Compound	Symmetry	Case	Functional	Result
intermetallic Rh2Mg3	P-3m1	at the lattice parameters of Rh2In3	optPBE-vdW	computed band gap 0.00 eV
lithium lanthanum selenide LiLaSe2	R-3m	-	AM05	lowest optical phonon at the zone centre (negative if imaginary) 123.8 cm⁻¹